Computed values

Crystal; Space group; Theory; Average volume per atom [Å³ per atom]
Sc2Al2C3; R-3m; r²SCAN; 12.0
FeZn; P4/nmm; r²SCAN; 12.8
La3O3(O2)2; C2/m; r²SCAN; 15.3
NiZnP; F-43m; r²SCAN; 13.4